{"compound": "OH-terminated amorphous SiO₂ (4.1 OH nm⁻²)", "system": "reaction O-[C3H9Si]* + Mo(NMe2)4 → O-Mo(NMe2)3* + [C3H9Si]NMe2 (Mo(NMe2)4 = tetrakis(dimethylamido)molybdenum) at a full inhibitor layer of (dimethylamino)trimethylsilane (bound by SiMe3(NMe2) + H* → SiC3H9* + C2H7N; 2.8 per nm²), at a gas pressure of 10 Pa, in a 1.45 nm² simulation cell", "method": "transition-state theory on HSE06-D3(BJ)//r²SCAN+rVV10", "remark": "not checked against measurements; one patch of a glass that a learned potential made; the slab has a lower form; with estimated vibrations", "log10 of the rate constant of the reaction from the adsorbed state in s⁻¹ (250 °C)": -21.2}
{"compound": "clean (100)-oriented TiN surface", "system": "reaction Ru(PhEt)(Et-chd) → Ru(PhEt)* + Et-chd* (Ru(PhEt)(Et-chd) = (1-ethyl-1,4-cyclohexadiene)(ethylbenzene)ruthenium) at a full inhibitor layer of butanethiol (bound by BuSH → C4H9S* + ½ H2; 5.6 per nm²), at a gas pressure of 10 Pa, in a 1.78 nm² simulation cell", "method": "transition-state theory on optB88-vdW//r²SCAN+rVV10", "remark": "not checked against measurements; from a constrained structure, not a true saddle; its electronic state is in doubt; the inhibitors move aside, over an unknown barrier; the reference layer relaxed to a lower form; with estimated vibrations", "log10 of the rate constant of the reaction from the adsorbed state in s⁻¹ (250 °C)": -68.5}